Compound; Symmetry; Method; Calculated band gap [eV]
intermetallic CoAgCu4; Pm, No. 6; LDA; 0.0